Calculated properties

DFT-LDA predicts that ZrHfO4 [#7] ((100) biaxial strain, ε∥ = +2%, ε⊥ = 0) has a hole eff. mass (directional harmonic avg.) of 2.886 m0 and a mean in-plane normal stress in the tension-positive convention of 9.661 GPa.